Relaxed structures from a DFT study of a free-standing (110) film of 8 cation layers cut from monoclinic (P21/c) Hf0.5Zr0.5O2; Hf and Zr in alternate planes, with 3 HF taken up on each face per 38 Å² cell

They can include metastable forms, forms that only their symmetry keeps from distorting, and reference structures, such as a clean host or a free molecule. Many lattices were held, and may come from another functional. Learned potentials proposed many of the starting structures, and made any amorphous part.

A film (6 F, 6 H, 8 Hf, 32 O and 8 Zr atoms), relaxed in r2SCAN+rVV10:
60
Lattice="5.2694 0 0 -0.8172 7.2492 0 0 0 30.3" pbc="T T F"
H 3.404 5.473 6.997
F 3.809 7.184 7.159
F 0.632 4.286 7.278
H 2.209 4.476 7.29
O 3.2 4.553 7.273
H 2.618 1.964 7.731
O 3.163 2.083 8.52
O 0.46 1.998 8.832
Zr 4.66 3.813 8.775
F 1.841 6.567 8.774
Hf 4.557 0.366 9.073
O 4.549 5.796 9.431
O 1.133 4.136 10.014
Zr 1.906 2.27 10.37
Hf 1.032 6.056 10.633
O 3.742 3.364 10.656
O 0.667 0.548 10.847
O 3.29 0.499 10.806
O 2.354 5.584 12.219
O -0.277 5.504 12.267
O 1.881 2.733 12.371
Zr 4.571 0.061 12.488
Hf 3.684 3.849 12.641
O 4.526 2.031 13.047
O 1.116 0.335 13.652
Zr 1.122 5.736 14.02
Hf 1.052 2.305 14.207
O 2.937 6.879 14.33
O -0.169 4.072 14.396
O 2.471 4 14.454
O 2.347 1.839 15.845
O 4.987 1.778 15.896
O 1.09 6.226 16.005
Zr 3.759 3.565 16.102
Hf 3.688 0.132 16.297
O 3.728 5.546 16.658
O 0.32 3.852 17.259
Zr 1.126 2.021 17.666
Hf 0.239 5.808 17.828
O 5.093 0.345 18.025
O 2.966 3.119 17.96
O 2.462 0.256 18.084
O 1.524 5.337 19.497
O 4.148 5.302 19.451
O 1.095 2.505 19.666
Zr 2.959 7.061 19.681
Hf 2.906 3.605 19.942
O 3.705 1.743 20.293
O 0.303 0.085 20.865
Zr 0.252 5.499 21.26
Hf 0.168 2.057 21.514
O 4.358 3.856 21.474
F 2.206 6.499 21.566
O 1.668 3.735 21.783
H 2.209 3.843 22.578
O 1.62 1.325 22.998
H 2.612 1.397 22.976
F 4.207 1.573 23.006
F 0.192 5.944 23.18
H 1.412 0.415 23.303

A film (6 F, 6 H, 8 Hf, 32 O and 8 Zr atoms), relaxed in r2SCAN+rVV10:
60
Lattice="5.2694 0 0 -0.8172 7.2492 0 0 0 30.5" pbc="T T F"
H 3.389 5.477 7.007
F 3.794 7.188 7.168
F 0.618 4.291 7.288
H 2.194 4.479 7.301
O 3.186 4.556 7.284
H 2.604 1.967 7.74
O 3.15 2.086 8.529
O 0.447 2.001 8.841
Zr 4.646 3.816 8.784
F 1.826 6.572 8.783
Hf 4.544 0.369 9.082
O 4.536 5.799 9.441
O 1.12 4.14 10.022
Zr 1.893 2.273 10.378
Hf 1.019 6.059 10.643
O 3.729 3.367 10.665
O 3.277 0.502 10.815
O 0.654 0.551 10.856
O 2.341 5.586 12.229
O -0.29 5.506 12.277
O 1.869 2.736 12.379
Zr 4.558 0.063 12.497
Hf 3.671 3.852 12.651
O 4.514 2.033 13.055
O 1.105 0.337 13.661
Zr 1.11 5.738 14.033
Hf 1.041 2.308 14.212
O 2.927 6.877 14.341
O -0.18 4.074 14.405
O 2.46 4.002 14.464
O 2.338 1.839 15.849
O 4.979 1.777 15.905
O 1.078 6.224 16.021
Zr 3.749 3.568 16.115
Hf 3.679 0.128 16.31
O 3.715 5.544 16.679
O 0.31 3.852 17.272
Zr 1.117 2.015 17.655
Hf 0.232 5.81 17.852
O 5.078 0.344 18.036
O 2.956 3.116 17.968
O 2.448 0.265 18.09
O 1.521 5.348 19.501
O 4.143 5.291 19.489
O 1.089 2.506 19.662
Zr 2.934 7.063 19.697
Hf 2.906 3.611 19.953
O 3.671 1.735 20.323
O 0.289 0.092 20.834
Zr 0.216 5.512 21.307
Hf 0.219 2.066 21.465
O 4.35 3.812 21.508
F 2.151 6.527 21.601
O 1.66 3.825 21.753
H 2.202 3.824 22.552
F 1.575 1.494 22.818
H 3.231 1.246 23.027
O 4.208 1.33 23.138
F -0.108 5.919 23.183
H 4.547 0.494 23.493

A film (6 F, 6 H, 8 Hf, 32 O and 8 Zr atoms), relaxed in r2SCAN+rVV10:
60
Lattice="5.2694 0 0 -0.8172 7.2492 0 0 0 30.5" pbc="T T F"
H 0.262 5.402 7.004
O 0.602 4.559 7.338
H 1.579 4.638 7.447
F 4.06 7.204 7.364
F 3.217 4.351 7.675
H 2.608 1.977 7.963
O 3.149 1.991 8.762
O 0.446 2.042 9.011
Zr 4.583 3.803 9.035
F 1.876 6.54 8.953
Hf 4.576 0.352 9.24
O 4.546 5.784 9.672
O 1.151 4.141 10.194
Zr 1.887 2.262 10.568
Hf 1.043 6.049 10.827
O 3.733 3.361 10.869
O 3.283 0.485 11.011
O 0.661 0.555 11.018
O 2.353 5.572 12.423
O -0.276 5.503 12.465
O 1.877 2.734 12.573
Zr 4.564 0.058 12.673
Hf 3.678 3.851 12.861
O 4.523 2.029 13.242
O 1.115 0.335 13.841
Zr 1.117 5.737 14.215
Hf 1.047 2.3 14.404
O 2.935 6.878 14.522
O -0.175 4.071 14.595
O 2.465 3.998 14.659
O 2.344 1.835 16.042
O 4.984 1.774 16.094
O 1.085 6.226 16.201
Zr 3.756 3.561 16.305
Hf 3.685 0.128 16.491
O 3.725 5.543 16.856
O 0.319 3.849 17.456
Zr 1.123 2.016 17.863
Hf 0.237 5.805 18.025
O 5.091 0.341 18.221
O 2.964 3.114 18.159
O 2.46 0.252 18.281
O 4.146 5.297 19.647
O 1.523 5.332 19.693
O 1.093 2.501 19.863
Zr 2.957 7.056 19.876
Hf 2.904 3.601 20.14
O 3.702 1.738 20.489
O 0.302 0.081 21.059
Zr 0.251 5.494 21.454
Hf 0.166 2.052 21.708
O 4.356 3.851 21.67
F 2.205 6.493 21.76
O 1.666 3.731 21.98
H 2.206 3.839 22.775
O 1.619 1.319 23.191
H 2.611 1.392 23.169
F 4.204 1.565 23.199
F 0.19 5.94 23.374
H 1.411 0.409 23.496

A film (6 F, 6 H, 8 Hf, 32 O and 8 Zr atoms), relaxed in r2SCAN+rVV10:
60
Lattice="5.2694 0 0 -0.8172 7.2492 0 0 0 30.4" pbc="T T F"
H 3.494 5.362 7.014
F 3.894 7.104 7.234
H 2.305 4.338 7.304
O 3.289 4.452 7.315
F 0.689 4.483 7.446
H 1.469 6.228 8.045
F 3.199 2.109 8.64
O 1.785 6.676 8.843
O 0.448 2.003 8.913
Zr 4.694 3.799 8.902
Hf 4.56 0.329 9.134
O 4.531 5.781 9.552
O 1.143 4.129 10.114
Zr 1.913 2.249 10.454
O 3.735 3.379 10.743
Hf 1.041 6.07 10.717
O 3.299 0.508 10.882
O 0.666 0.554 10.939
O 2.352 5.593 12.307
O 1.874 2.725 12.442
O -0.284 5.506 12.365
Zr 4.57 0.064 12.572
Hf 3.678 3.857 12.73
O 4.52 2.037 13.13
O 1.11 0.34 13.74
Zr 1.115 5.74 14.105
Hf 1.045 2.308 14.289
O 2.93 6.884 14.415
O 2.463 4 14.532
O -0.175 4.074 14.485
O 2.34 1.843 15.929
O 4.981 1.78 15.98
O 1.083 6.229 16.091
Zr 3.752 3.567 16.187
Hf 3.681 0.135 16.381
O 3.72 5.549 16.742
O 0.311 3.855 17.345
Zr 1.118 2.023 17.751
Hf 0.231 5.811 17.913
O 2.958 3.123 18.045
O 5.085 0.347 18.109
O 2.454 0.259 18.169
O 4.14 5.305 19.536
O 1.516 5.34 19.582
O 1.087 2.509 19.751
Zr 2.951 7.064 19.766
Hf 2.898 3.609 20.026
O 3.696 1.747 20.377
O 0.295 0.089 20.949
Zr 0.244 5.502 21.345
Hf 0.159 2.06 21.597
O 4.349 3.859 21.559
F 2.197 6.502 21.651
O 1.66 3.739 21.868
H 2.2 3.847 22.662
O 1.611 1.329 23.081
H 2.603 1.401 23.059
F 4.197 1.575 23.088
F 0.184 5.948 23.264
H 1.403 0.419 23.386

A film (6 F, 6 H, 8 Hf, 32 O and 8 Zr atoms), relaxed in r2SCAN+rVV10:
60
Lattice="5.2694 0 0 -0.8172 7.2492 0 0 0 30.5" pbc="T T F"
H 3.494 5.355 6.98
F 3.896 7.099 7.2
H 2.305 4.331 7.272
O 3.289 4.445 7.283
F 0.69 4.475 7.411
H 1.471 6.224 8.012
F 3.201 2.103 8.608
O 1.787 6.67 8.81
O 0.45 1.996 8.88
Zr 4.696 3.792 8.869
Hf 4.562 0.322 9.101
O 4.534 5.774 9.519
O 1.145 4.123 10.081
Zr 1.916 2.242 10.42
O 3.738 3.373 10.709
Hf 1.043 6.064 10.684
O 3.301 0.501 10.849
O 0.668 0.548 10.906
O -0.282 5.5 12.333
O 2.353 5.587 12.275
O 1.876 2.72 12.408
Zr 4.572 0.057 12.54
Hf 3.68 3.852 12.697
O 4.522 2.031 13.096
O 1.112 0.334 13.708
Zr 1.118 5.735 14.077
Hf 1.048 2.304 14.252
O 2.934 6.876 14.385
O 2.466 3.995 14.499
O -0.172 4.068 14.453
O 2.344 1.838 15.891
O 4.985 1.774 15.946
O 1.083 6.22 16.064
Zr 3.756 3.565 16.157
Hf 3.684 0.126 16.352
O 3.719 5.541 16.72
O 0.313 3.849 17.316
Zr 1.122 2.013 17.698
Hf 0.236 5.808 17.894
O 2.96 3.114 18.01
O 2.452 0.264 18.132
O 5.081 0.341 18.077
O 1.524 5.347 19.542
O 4.147 5.289 19.533
O 1.093 2.506 19.704
Zr 2.938 7.062 19.739
Hf 2.909 3.61 19.995
O 3.674 1.733 20.365
O 0.294 0.092 20.87
Zr 0.218 5.51 21.347
Hf 0.223 2.064 21.506
O 4.354 3.809 21.551
F 2.153 6.525 21.642
O 1.663 3.826 21.795
H 2.207 3.824 22.593
F 1.586 1.492 22.853
H 3.241 1.237 23.066
O 4.218 1.317 23.177
F -0.123 5.929 23.219
H 4.558 0.476 23.52

A film (6 F, 6 H, 8 Hf, 32 O and 8 Zr atoms), relaxed in r2SCAN+rVV10:
60
Lattice="5.2694 0 0 -0.8172 7.2492 0 0 0 30.3" pbc="T T F"
H 3.442 5.335 6.978
H 2.253 4.294 7.233
F 3.929 6.994 7.235
O 3.23 4.417 7.252
F 0.591 4.518 7.413
H 1.422 6.062 8.047
O 3.237 2.057 8.67
O 0.503 1.987 8.754
Zr 4.618 3.644 8.797
O 1.758 6.546 8.818
Hf 4.443 0.468 9.031
F 4.415 5.737 9.49
O 1.025 4.104 10.085
Zr 1.937 2.25 10.312
O 3.688 3.478 10.679
Hf 1.057 6.038 10.707
O 0.622 0.493 10.771
O 3.271 0.463 10.86
O -0.297 5.509 12.295
O 2.344 5.575 12.258
O 1.923 2.678 12.384
Zr 4.574 0.059 12.505
Hf 3.673 3.837 12.671
O 4.563 2.036 13.027
O 1.118 0.327 13.662
Zr 1.114 5.735 14.057
Hf 1.068 2.304 14.203
O 2.934 6.887 14.348
O -0.165 4.063 14.417
O 2.47 4.001 14.475
O 2.354 1.838 15.859
O 4.993 1.774 15.911
O 1.09 6.229 16.03
Zr 3.765 3.561 16.122
Hf 3.694 0.135 16.317
O 3.732 5.546 16.673
O 0.322 3.852 17.28
Zr 1.13 2.019 17.679
Hf 0.239 5.808 17.852
O 5.096 0.344 18.045
O 2.968 3.118 17.979
O 2.465 0.255 18.104
O 1.525 5.336 19.519
O 4.148 5.3 19.47
O 1.097 2.503 19.683
Zr 2.959 7.06 19.701
Hf 2.906 3.603 19.96
O 3.706 1.742 20.312
O 0.305 0.083 20.884
Zr 0.253 5.497 21.282
Hf 0.17 2.056 21.53
O 4.359 3.855 21.493
F 2.207 6.497 21.587
O 1.67 3.734 21.802
H 2.211 3.84 22.596
O 1.623 1.325 23.015
H 2.615 1.396 22.993
F 4.21 1.571 23.023
F 0.194 5.943 23.201
H 1.415 0.416 23.322
